Relaxed structures from a DFT study of O on C's site next to a vacancy of Si in SiC (F-43m)

They can include metastable forms and reference structures, such as a clean host or a free molecule. Learned potentials proposed many of the starting structures, and made any amorphous part.

A periodic cell (C127OSi127, net moment 2 μB), relaxed in DD-r2SCAN (15.3% exact exchange):
255
Lattice="-8.6886 8.6886 8.6886 8.6886 -8.6886 8.6886 8.6886 8.6886 -8.6886" pbc="T T T"
C 7.6 5.438 -5.427
C 5.429 7.603 -5.429
Si 4.346 4.34 -4.341
Si 6.516 6.515 -4.347
Si 4.344 8.689 -4.345
Si 4.34 13.032 -4.338
C 7.603 3.259 -3.259
C 11.946 3.268 -3.267
C 5.429 5.431 -3.256
C 9.777 5.434 -3.264
C 3.258 7.603 -3.258
C 7.611 7.603 -3.267
C 5.431 9.775 -3.259
C 3.258 3.249 -3.249
Si 4.346 2.163 -2.164
Si 8.689 2.173 -2.175
Si 13.034 2.176 -2.176
Si 2.172 4.342 -2.17
Si 6.517 4.345 -2.175
Si 10.861 4.347 -2.175
Si 4.344 6.518 -2.172
Si 8.69 6.517 -2.175
Si 2.172 8.69 -2.172
Si 6.519 8.691 -2.176
Si 4.34 10.867 -2.172
C 3.321 14.035 -1.169
C 3.255 1.057 -1.053
C 7.6 1.085 -1.084
C 11.947 1.089 -1.089
C 1.089 3.252 -1.082
C 5.429 3.256 -1.084
C 9.775 3.259 -1.088
C 3.257 5.431 -1.086
C 7.603 5.431 -1.088
C 1.085 7.603 -1.086
C 5.433 7.603 -1.089
C 3.257 9.775 -1.086
Si 4.373 0.029 0.007
Si 8.692 0.001 -0.001
Si 2.174 2.174 0.003
Si 6.524 2.18 -0.001
Si 10.862 2.173 -0.001
Si 15.204 2.169 -0.001
Si 0.002 4.342 0.001
Si 4.344 4.348 -0.001
Si 8.69 4.347 -0.001
Si 2.171 6.518 0
Si 6.517 6.519 -0.001
Si -0.001 8.69 0.001
Si 4.344 8.691 -0.002
Si 2.168 10.865 -0.003
Si 6.513 10.861 -0.001
Si 4.313 13.043 -0.004
Si 0.01 17.346 -0.005
C 7.604 -1.085 1.088
C 16.286 -1.085 1.088
C 1.118 1.057 1.084
C 5.434 1.09 1.095
C 9.775 1.086 1.085
C 14.117 1.087 1.087
C -1.077 3.249 1.087
C 3.259 3.26 1.088
C 7.603 3.259 1.086
C 11.946 3.258 1.086
C 1.086 5.431 1.086
C 5.43 5.431 1.085
C 9.774 5.43 1.086
C -1.086 7.603 1.086
C 3.256 7.603 1.085
C 7.602 7.602 1.086
C 1.085 9.775 1.086
C 5.431 9.774 1.087
C 3.259 11.942 1.088
C 1.002 14.035 1.15
O 3.435 -0.909 1.264
Si 2.167 13.043 2.141
Si 0.01 15.2 2.141
Si 4.373 -2.165 2.202
Si 8.692 -2.173 2.173
Si 2.178 0.029 2.202
Si 6.532 0.005 2.177
Si 10.863 -0.002 2.171
Si 15.203 -0.004 2.169
Si 0.007 2.163 2.175
Si 4.349 2.188 2.177
Si 8.693 2.174 2.172
Si 13.032 2.171 2.173
Si -2.169 4.34 2.174
Si 2.171 4.348 2.173
Si 6.518 4.349 2.172
Si 10.861 4.344 2.174
Si -0.001 6.518 2.173
Si 4.342 6.519 2.171
Si 8.688 6.517 2.174
Si -2.173 8.689 2.172
Si 2.17 8.691 2.172
Si 6.515 8.689 2.173
Si -0.001 10.867 2.169
Si 4.34 10.86 2.169
Si -2.167 13.032 2.169
C 3.255 -3.225 3.23
C 1.118 -1.089 3.23
C 7.6 -3.256 3.258
C 11.947 -3.261 3.261
C 5.434 -1.077 3.262
C 9.775 -1.088 3.258
C -1.082 1.083 3.255
C 3.267 1.09 3.262
C 7.605 1.088 3.26
C 11.946 1.082 3.255
C -3.257 3.258 3.259
C 1.088 3.256 3.258
C 5.432 3.261 3.26
C 9.773 3.256 3.256
C -1.085 5.431 3.258
C 3.256 5.431 3.258
C 7.6 5.429 3.256
C -3.258 7.603 3.257
C 1.082 7.603 3.261
C 5.426 7.602 3.255
C -1.087 9.775 3.26
C 3.258 9.774 3.259
C -3.258 11.946 3.26
C 1.093 11.945 3.261
Si 4.346 -4.337 4.335
Si 8.689 -4.347 4.345
Si 2.174 -2.169 4.346
Si 10.862 -2.174 4.346
Si 0.007 0.002 4.335
Si 8.693 -0.001 4.346
Si -2.173 2.172 4.344
Si 6.519 2.175 4.347
Si 10.861 2.169 4.342
Si -0.003 4.345 4.345
Si 4.343 4.349 4.346
Si 8.688 4.344 4.344
Si -2.176 6.515 4.345
Si 2.17 6.519 4.346
Si 6.513 6.517 4.342
Si 10.857 6.513 4.349
Si -0.005 8.691 4.348
Si 4.344 8.689 4.344
Si -2.173 10.861 4.345
Si 2.171 10.861 4.341
Si 0.001 13.034 4.335
Si 6.524 -2.174 4.352
Si 4.349 0.005 4.36
Si 2.17 2.18 4.352
Si 8.688 8.685 4.351
C 7.603 -5.431 5.432
C 5.429 -3.256 5.429
C 9.775 -3.261 5.432
C 3.259 -1.085 5.432
C 7.603 -1.086 5.432
C 1.088 1.085 5.429
C 5.432 1.088 5.434
C 9.773 1.083 5.429
C 11.941 3.249 5.421
C -1.088 3.259 5.432
C 3.258 3.259 5.432
C 7.6 3.256 5.429
C -3.256 5.438 5.429
C 1.083 5.431 5.432
C 5.427 5.429 5.429
C 9.768 5.424 5.423
C -1.096 7.603 5.44
C 3.258 7.602 5.431
C 7.593 7.597 5.421
C -3.262 9.771 5.435
C 1.086 9.774 5.433
C 5.43 9.776 5.43
Si 6.517 -4.347 6.517
Si 4.344 -2.173 6.521
Si 8.69 -2.173 6.519
Si 2.171 0.001 6.521
Si 6.518 -0.001 6.521
Si -0.003 2.173 6.517
Si 4.343 2.174 6.521
Si 8.688 2.171 6.516
Si -2.182 4.346 6.518
Si 2.17 4.347 6.519
Si 6.515 4.344 6.516
Si 10.849 4.351 6.523
Si -4.376 6.512 6.527
Si -0.003 6.517 6.519
Si 4.346 6.517 6.517
Si 8.695 6.506 6.523
Si -6.522 8.657 6.527
Si -2.182 8.691 6.524
Si 2.173 8.689 6.516
Si 6.522 8.685 6.516
C 9.691 7.666 7.519
C 7.6 -7.6 7.61
C 5.429 -5.428 7.603
C 3.257 -3.258 7.603
C 7.603 -3.261 7.603
C 1.086 -1.086 7.603
C 5.43 -1.088 7.604
C -1.085 1.085 7.603
C 3.256 1.086 7.604
C 7.6 1.083 7.602
C -3.256 3.257 7.61
C 1.083 3.259 7.603
C 5.427 3.256 7.602
C 9.768 3.25 7.596
C -1.093 5.434 7.606
C 3.258 5.43 7.602
C 7.594 5.424 7.597
C -3.288 7.6 7.636
C 1.086 7.602 7.603
C 5.43 7.602 7.602
Si 4.344 -4.345 8.69
Si 2.171 -2.173 8.691
Si 6.517 -2.174 8.691
Si -0.001 0 8.69
Si 4.342 -0.002 8.691
Si 2.17 2.173 8.691
Si 6.513 2.169 8.689
Si -0.003 4.347 8.69
Si 4.346 4.344 8.689
Si 8.694 4.351 8.678
Si -2.171 6.519 8.692
Si 2.173 6.516 8.688
Si 6.52 6.513 8.685
Si 4.346 8.688 8.687
C 5.433 -3.261 9.776
C 3.256 -1.088 9.776
C 1.082 1.089 9.776
C 5.426 1.082 9.774
C 7.593 3.249 9.769
C -1.096 3.268 9.775
C 3.258 3.258 9.775
C 1.086 5.43 9.774
C 5.43 5.43 9.775
C -3.288 5.463 9.772
C 3.258 7.601 9.773
Si 4.344 -2.174 10.863
Si 2.17 0 10.863
Si -0.005 2.176 10.863
Si 4.344 2.171 10.861
Si 2.173 4.344 10.861
Si -2.182 4.352 10.863
Si 4.346 6.514 10.861
C 3.257 -3.259 11.948
C 1.085 -1.086 11.948
C -1.087 1.088 11.947
C 3.258 1.087 11.946
C -3.262 3.263 11.944
C 1.086 3.26 11.946
Si 4.34 -0.004 13.032
Si -2.173 2.172 13.033
Si 2.171 2.169 13.033
C 3.259 -1.085 14.115
C 1.093 1.089 14.118
Si 0.001 2.162 15.207

A periodic cell (C127OSi127, charge -1, net moment 1 μB), relaxed in DD-r2SCAN (15.3% exact exchange):
255
Lattice="-8.6886 8.6886 8.6886 8.6886 -8.6886 8.6886 8.6886 8.6886 -8.6886" pbc="T T T"
Si 6.531 8.674 -6.531
C 7.597 5.439 -5.421
C 5.432 7.603 -5.432
Si 6.519 6.511 -4.351
Si 4.346 4.341 -4.341
Si 4.347 8.686 -4.349
Si 6.518 10.857 -4.348
C 3.257 3.254 -3.252
C 7.6 3.257 -3.256
C 11.945 3.264 -3.262
C 5.426 5.432 -3.254
C 9.776 5.432 -3.262
C 7.611 7.602 -3.267
C 5.432 9.774 -3.26
Si 4.339 2.163 -2.164
Si 13.035 2.175 -2.175
Si 2.17 4.34 -2.17
Si 6.515 4.345 -2.175
Si 10.859 4.346 -2.176
Si 4.343 6.517 -2.172
Si 8.69 6.516 -2.177
Si 2.171 8.691 -2.173
Si 6.52 8.688 -2.178
Si 4.339 10.863 -2.173
C 3.36 14.001 -1.203
C 3.252 1.066 -1.06
C 7.597 1.084 -1.082
C 11.947 1.087 -1.087
C 1.087 3.254 -1.084
C 5.427 3.258 -1.084
C 9.773 3.258 -1.087
C 3.255 5.432 -1.085
C 7.602 5.431 -1.087
C 11.944 5.431 -1.084
C 5.432 7.603 -1.088
C 3.257 9.773 -1.087
C 5.433 11.941 -1.079
Si 4.357 0.03 0.003
Si 8.689 0 0
Si 2.172 2.171 0.001
Si 6.518 2.179 -0.001
Si 10.862 2.172 -0.001
Si 15.208 2.165 -0.005
Si 0.001 4.339 0
Si 4.343 4.348 0
Si 8.689 4.346 -0.001
Si 13.031 4.344 0.001
Si 2.169 6.518 0
Si 6.517 6.519 -0.001
Si 10.858 6.516 0.002
Si -0.001 8.693 0.002
Si 4.342 8.691 -0.001
Si 2.167 10.869 -0.001
Si 6.512 10.858 0
Si 4.314 13.028 0.009
Si 0.037 13.068 0.029
Si 0.042 17.32 -0.042
C 7.599 -1.085 1.087
C 1.118 1.059 1.08
C 5.429 1.089 1.093
C 9.773 1.085 1.085
C 14.121 1.084 1.087
C -1.078 3.249 1.086
C 3.258 3.262 1.088
C 7.6 3.259 1.087
C 11.946 3.257 1.087
C 1.085 5.431 1.086
C 5.429 5.432 1.085
C 9.772 5.429 1.087
C -1.087 7.603 1.087
C 3.254 7.603 1.085
C 7.601 7.603 1.087
C 1.084 9.775 1.088
C 5.429 9.773 1.088
C 3.255 11.938 1.095
C 1.046 14.045 1.145
C -1.075 16.287 1.082
O 3.44 -0.909 1.264
Si 2.133 13.054 2.136
Si 0.042 15.162 2.115
Si 4.357 -2.17 2.203
Si 8.689 -2.173 2.172
Si 2.17 0.02 2.193
Si 6.524 0.004 2.177
Si 10.863 -0.003 2.169
Si 0.01 2.156 2.167
Si 4.345 2.187 2.177
Si 8.69 2.174 2.173
Si 13.035 2.167 2.17
Si -2.169 4.338 2.172
Si 2.17 4.348 2.174
Si 6.517 4.35 2.174
Si 10.86 4.343 2.175
Si -0.002 6.518 2.173
Si 4.341 6.52 2.172
Si 8.687 6.518 2.177
Si 2.168 8.693 2.174
Si 6.514 8.689 2.175
Si -0.002 10.872 2.174
Si 4.334 10.86 2.171
Si -2.159 13.033 2.17
C 3.252 -3.232 3.239
C 1.118 -1.093 3.231
C 7.597 -3.255 3.257
C 11.947 -3.259 3.26
C 5.429 -1.08 3.261
C 9.773 -1.087 3.258
C -1.08 1.081 3.253
C 3.263 1.087 3.26
C 7.602 1.088 3.26
C 11.945 1.081 3.254
C -3.257 3.256 3.258
C 1.086 3.256 3.257
C 5.431 3.261 3.261
C 9.771 3.257 3.257
C -1.085 5.431 3.257
C 3.256 5.431 3.26
C 7.599 5.43 3.256
C 11.945 5.429 3.258
C 1.081 7.603 3.263
C 5.424 7.601 3.254
C -1.09 9.773 3.262
C 3.257 9.77 3.263
C -3.26 11.946 3.26
C 1.096 11.928 3.279
C 5.423 11.951 3.257
Si 4.339 -4.337 4.336
Si 2.172 -2.171 4.343
Si 10.862 -2.174 4.344
Si 0.01 -0.005 4.329
Si 8.69 0 4.347
Si 10.859 2.168 4.34
Si -0.003 4.344 4.344
Si 13.028 4.343 4.347
Si 4.346 4.35 4.35
Si 8.688 4.351 4.35
Si -2.177 6.516 4.342
Si 2.17 6.519 4.348
Si 6.516 6.522 4.347
Si 4.345 8.688 4.346
Si -2.175 10.861 4.345
Si 2.166 10.856 4.348
Si 6.514 10.861 4.345
Si 0 13.031 4.33
Si 6.518 -2.174 4.352
Si 4.345 0.005 4.359
Si 2.169 2.178 4.35
Si 6.519 2.178 4.351
Si 10.855 6.515 4.353
Si -0.007 8.691 4.35
C 7.6 -5.428 5.43
C 5.427 -3.257 5.43
C 9.773 -3.259 5.431
C 3.258 -1.084 5.435
C 7.6 -1.086 5.431
C 11.946 -1.086 5.429
C 1.086 1.085 5.428
C 5.431 1.088 5.434
C 9.771 1.084 5.429
C 11.941 3.246 5.419
C -1.089 3.258 5.431
C 3.257 3.259 5.432
C 7.601 3.258 5.431
C -3.256 5.437 5.425
C 1.081 5.431 5.433
C 5.43 5.429 5.431
C 9.768 5.429 5.424
C -1.099 7.602 5.442
C 3.258 7.601 5.433
C 7.59 7.596 5.417
C -3.265 9.773 5.435
C 1.085 9.766 5.441
C 5.429 9.776 5.43
Si 6.515 -4.347 6.517
Si 4.343 -2.173 6.521
Si 8.688 -2.173 6.519
Si 2.17 0.001 6.52
Si 6.517 0.001 6.522
Si -0.003 2.172 6.516
Si 4.346 2.177 6.523
Si 8.688 2.177 6.524
Si -2.185 4.345 6.517
Si 2.171 4.347 6.519
Si 10.836 4.344 6.516
Si 6.53 4.355 6.528
Si -4.374 6.525 6.512
Si -0.006 6.517 6.52
Si 4.351 6.518 6.519
Si -2.187 8.693 6.524
Si 2.173 8.686 6.52
Si 6.529 8.687 6.517
Si -0.002 10.86 6.515
Si 8.726 6.545 6.553
C 7.597 -7.594 7.611
C 5.426 -5.426 7.605
C 7.602 -3.26 7.604
C 1.085 -1.086 7.604
C 5.429 -1.088 7.604
C 9.772 -1.086 7.602
C -1.085 1.084 7.603
C 3.256 1.088 7.604
C 7.599 1.083 7.602
C 1.081 3.26 7.603
C 5.43 3.259 7.602
C 9.768 3.251 7.602
C -1.097 5.434 7.606
C 3.258 5.43 7.603
C 7.609 5.43 7.603
C -3.294 7.601 7.635
C 1.084 7.6 7.605
C 5.433 7.602 7.603
Si 6.517 -2.173 8.691
Si -0.002 0 8.691
Si 4.341 -0.001 8.693
Si 2.17 2.175 8.692
Si 6.516 2.174 8.695
Si -0.006 4.347 8.69
Si 4.351 4.347 8.69
Si -2.179 6.519 8.692
Si 2.174 6.516 8.688
Si 6.537 6.514 8.686
Si 4.352 8.686 8.686
C 5.432 -3.261 9.776
C 3.254 -1.088 9.776
C 1.081 1.091 9.775
C 5.424 1.081 9.773
C 7.59 3.245 9.769
C -1.099 3.269 9.774
C 3.258 3.261 9.773
C 1.084 5.433 9.772
C 5.433 5.43 9.774
C -3.294 5.462 9.774
C 3.259 7.6 9.773
Si 4.342 -2.174 10.864
Si 2.168 0.001 10.865
Si 6.514 0.002 10.862
Si -0.007 2.178 10.864
Si 4.345 2.173 10.861
Si 2.173 4.347 10.858
Si -2.187 4.352 10.865
Si 4.352 6.514 10.859
C 1.084 -1.085 11.947
C 5.429 -1.084 11.945
C -1.09 1.09 11.945
C 3.257 1.091 11.943
C 1.085 3.269 11.939
Si -0.002 0.001 13.045
Si 4.334 -0.001 13.033
Si 2.166 2.175 13.028
Si -0.002 4.342 13.032
C 3.255 -1.078 14.11
C 1.096 1.107 14.101
Si 2.132 -0.037 15.227
Si 0 2.158 15.203
C 1.046 -1.027 16.218

A periodic cell (C127OSi127, charge +1, net moment 1 μB), relaxed in r2SCAN:
255
Lattice="-8.7133 8.7133 8.7133 8.7133 -8.7133 8.7133 8.7133 8.7133 -8.7133" pbc="T T T"
C 7.623 7.625 -7.623
C 7.622 5.448 -5.441
C 5.445 7.625 -5.445
Si 4.358 4.354 -4.354
Si 6.532 6.537 -4.356
C 3.267 3.26 -3.259
C 7.624 3.268 -3.266
C 11.98 3.276 -3.275
C 5.445 5.446 -3.266
C 9.805 5.449 -3.272
C 3.267 7.624 -3.267
C 7.633 7.625 -3.276
C 5.446 9.803 -3.268
Si 4.362 2.175 -2.173
Si 8.714 2.179 -2.179
Si 13.071 2.181 -2.18
Si 2.178 4.357 -2.176
Si 6.535 4.358 -2.179
Si 10.892 4.358 -2.178
Si 4.356 6.537 -2.178
Si 8.714 6.536 -2.178
Si 6.537 8.715 -2.181
Si 4.352 10.892 -2.178
C 3.352 14.046 -1.201
C 3.264 1.063 -1.058
C 7.621 1.088 -1.086
C 11.981 1.091 -1.091
C 1.091 3.263 -1.086
C 5.444 3.266 -1.086
C 9.802 3.268 -1.09
C 3.266 5.446 -1.089
C 7.624 5.446 -1.091
C 1.088 7.624 -1.089
C 5.448 7.625 -1.092
C 3.266 9.802 -1.089
Si 4.388 0.036 0.006
Si 8.717 0 0
Si 13.07 0 -0.001
Si 2.181 2.186 0.003
Si 6.542 2.187 -0.002
Si 10.893 2.179 -0.001
Si 15.245 2.179 0.002
Si 0.001 4.356 0.002
Si 4.356 4.362 0
Si 8.714 4.359 -0.001
Si 2.177 6.537 0
Si 6.535 6.537 -0.001
Si 10.89 6.535 0.002
Si -0.002 8.712 0
Si 4.356 8.713 -0.001
Si 2.174 10.888 -0.002
Si 6.533 10.889 0.003
Si 4.341 13.065 0.014
Si -0.003 17.417 0.007
C 7.623 -1.088 1.091
C 1.122 1.061 1.088
C 5.447 1.093 1.099
C 9.802 1.088 1.088
C 14.158 1.089 1.09
C -1.08 3.259 1.09
C 3.267 3.27 1.091
C 7.624 3.268 1.09
C 11.98 3.267 1.09
C 1.088 5.446 1.09
C 5.444 5.447 1.088
C 9.801 5.445 1.09
C -1.09 7.624 1.09
C 3.265 7.625 1.089
C 7.623 7.624 1.089
C 1.087 9.802 1.09
C 5.445 9.801 1.09
C 3.267 11.973 1.094
C 0.974 14.03 1.193
O 3.427 -0.926 1.253
Si 4.389 -2.173 2.215
Si 8.717 -2.179 2.179
Si 13.07 -2.18 2.179
Si 2.183 0.036 2.215
Si 6.549 0.005 2.183
Si 10.892 -0.002 2.176
Si 15.244 0 2.179
Si 0.005 2.174 2.185
Si 4.36 2.196 2.184
Si 8.715 2.178 2.176
Si 13.068 2.178 2.179
Si -2.176 4.354 2.181
Si 2.176 4.362 2.18
Si 6.534 4.36 2.176
Si 10.89 4.356 2.178
Si -0.002 6.537 2.179
Si 4.353 6.537 2.177
Si 8.712 6.535 2.178
Si 2.176 8.713 2.18
Si 6.534 8.712 2.179
Si -0.002 10.89 2.178
Si 4.356 10.884 2.181
Si -2.178 13.069 2.177
Si 2.185 13.056 2.175
Si -0.003 15.255 2.169
C 3.264 -3.236 3.241
C 1.122 -1.091 3.24
C 7.621 -3.264 3.267
C 11.981 -3.27 3.27
C 5.447 -1.079 3.272
C 9.802 -1.091 3.267
C -1.086 1.087 3.266
C 3.276 1.094 3.273
C 7.625 1.09 3.269
C 11.98 1.086 3.265
C -3.267 3.267 3.268
C 1.09 3.266 3.268
C 5.446 3.271 3.269
C 9.8 3.265 3.264
C -1.09 5.446 3.269
C 3.265 5.447 3.268
C 7.621 5.445 3.264
C 11.979 5.445 3.268
C 1.085 7.625 3.272
C 5.441 7.624 3.264
C -1.092 9.801 3.27
C 3.267 9.8 3.27
C -3.268 11.98 3.269
C 1.091 11.972 3.278
Si 8.707 4.351 4.348
Si 6.527 6.533 4.35
Si 4.362 -4.352 4.354
Si 8.714 -4.357 4.358
Si 2.181 -2.176 4.364
Si 6.542 -2.18 4.366
Si 10.892 -2.18 4.358
Si 0.005 0.007 4.353
Si 4.36 0.005 4.375
Si 8.715 -0.003 4.357
Si 13.068 0 4.357
Si -2.18 2.18 4.358
Si 2.175 2.188 4.367
Si 6.534 2.179 4.358
Si 10.887 2.171 4.35
Si -0.003 4.359 4.359
Si 4.354 4.361 4.358
Si 13.066 4.356 4.357
Si -2.18 6.538 4.355
Si 2.176 6.537 4.359
Si 10.887 6.532 4.353
Si -0.004 8.714 4.361
Si 4.356 8.711 4.358
Si 8.711 8.713 4.356
Si -2.178 10.893 4.357
Si 2.179 10.885 4.361
Si 0 13.069 4.356
C 7.624 -5.445 5.446
C 5.444 -3.265 5.445
C 9.802 -3.269 5.447
C 3.267 -1.088 5.449
C 7.624 -1.089 5.447
C 1.09 1.09 5.445
C 5.446 1.091 5.45
C 9.8 1.085 5.443
C -1.092 3.269 5.448
C 3.267 3.269 5.448
C 7.621 3.264 5.443
C 11.977 3.258 5.436
C -3.268 5.45 5.446
C 1.085 5.447 5.448
C 5.443 5.445 5.444
C 9.794 5.438 5.434
C 3.267 7.624 5.447
C 7.612 7.623 5.434
C -3.271 9.8 5.45
C 5.445 9.804 5.446
C -1.1 7.624 5.457
C 1.088 9.8 5.45
Si 6.535 -4.358 6.537
Si 4.356 -2.179 6.541
Si 8.714 -2.18 6.537
Si 2.176 0.001 6.541
Si 6.534 -0.003 6.539
Si 10.89 -0.001 6.534
Si -0.003 2.18 6.538
Si 4.354 2.179 6.539
Si 8.707 2.17 6.53
Si 10.861 4.343 6.522
Si -2.184 4.359 6.537
Si 2.176 4.359 6.538
Si 6.529 4.352 6.531
Si -4.373 6.549 6.53
Si -0.002 6.536 6.538
Si 4.356 6.535 6.535
Si 8.701 6.513 6.52
Si -2.185 8.72 6.541
Si 2.179 8.712 6.537
Si 6.535 8.711 6.534
C 9.688 7.728 7.495
C 7.622 -7.619 7.627
C 5.445 -5.444 7.625
C 3.266 -3.268 7.625
C 7.624 -3.27 7.625
C 1.088 -1.089 7.625
C 5.444 -1.091 7.626
C -1.09 1.09 7.625
C 3.265 1.089 7.626
C 7.621 1.085 7.624
C -3.268 3.267 7.628
C 1.085 3.269 7.625
C 5.443 3.266 7.624
C 9.794 3.256 7.617
C -1.097 5.45 7.628
C 3.267 5.446 7.625
C 7.618 5.439 7.618
C 1.088 7.623 7.625
C 5.447 7.624 7.624
C -3.299 7.623 7.658
Si 4.356 -4.357 8.715
Si 6.535 -2.18 8.716
Si -0.002 0.001 8.715
Si 4.353 -0.002 8.715
Si 2.176 2.18 8.715
Si 6.527 2.171 8.711
Si 8.701 4.341 8.691
Si -0.002 4.359 8.715
Si 4.356 4.357 8.714
Si -2.175 6.538 8.717
Si 2.179 6.535 8.713
Si 6.534 6.532 8.71
C 5.448 -3.271 9.804
C 3.265 -1.09 9.803
C 1.085 1.093 9.803
C 5.441 1.086 9.803
C -1.1 3.278 9.803
C 3.267 3.269 9.802
C 7.612 3.255 9.802
C 1.088 5.447 9.802
C 5.447 5.445 9.803
C -3.299 5.479 9.801
C 3.268 7.623 9.802
Si 4.356 -2.18 10.892
Si 2.176 0.001 10.892
Si 6.534 0 10.891
Si -0.004 2.183 10.893
Si 4.356 2.179 10.89
Si -2.185 4.363 10.899
Si 2.179 4.358 10.891
C 1.087 -1.089 11.981
C 5.445 -1.089 11.98
C -1.092 1.092 11.98
C 3.267 1.091 11.979
C -3.272 3.271 11.979
C 1.088 3.272 11.979
Si 4.356 0.002 13.063
Si -2.178 2.178 13.071
Si 2.179 2.182 13.064
C 3.267 -1.085 14.152
C 1.091 1.099 14.151
Si 2.185 -0.003 15.235
Si 0 2.177 15.248
